formula, space group, functional, result
IrPdSrO6, "P-31c, no. 163", r2SCAN meta-GGA, in-plane (ab) hole effective mass 2.7 m0
SrZnSnP2O8, "P-1, no. 2", r2SCAN meta-GGA, "m*h,a 1.3 m0; hole effective mass mh* at 8° from [010] 45 m0"
Pb2Se5, "P1, no. 1", r2SCAN+rVV10, hole effective mass at 24° from [110] 0.33 m0; m* of holes at 19° from the normal to (001) 0.45 m0; hole effective mass at 12° from [1−10] 2.2 m0
NaNpBr4, Imma, r2SCAN+rVV10, "b-axis hole mass mh,b 1.1 m0"
EuPtSbO6, P-31c, r2SCAN meta-GGA, in-plane (ab) hole effective mass 2.9 m0; effective hole mass along the crystallographic c axis 7.1 m0
C10H11N3O3, "P-1, no. 2", r2SCAN+rVV10, hole eff. mass (7° from a) 3.6 m0; hole effective mass at 8° from [01−1] 6.5 m0; hole effective mass at 22° from [111] 23 m0
NaTlOsF6, P312, r2SCAN meta-GGA, effective hole mass along the crystallographic c axis 36 m0
RbCuFeP2O8, "P21/c, no. 14", r2SCAN+U, "m* of holes at 2° from the c-axis 9.1 m0; b-axis hole mass mh,b 12 m0; mh at 2° to the (100) plane normal 44 m0"
C10H12Br4CoN2, P-1, r2SCAN+rVV10, m* of holes at 8° from the c-axis 35 m0
Np2ScTl3Te6, "C2/m, no. 12", r2SCAN+rVV10, "hole effective mass at 8° from [10−1] 0.22 m0; hole effective mass at 13° from [101] 0.40 m0; b-axis hole mass mh,b 0.64 m0"
CoLa2CaO6, "P-1, no. 2", r2SCAN+U, hole effective mass mh* at 17° from [010] 2.3 m0; mh at 18° to the (100) plane normal 4.6 m0; m* of holes at 2° from the normal to (001) 22 m0
Pb4ScTa3O13, R3m, r2SCAN meta-GGA, in-plane (ab) hole effective mass 3.9 m0; effective hole mass along the crystallographic c axis 6.8 m0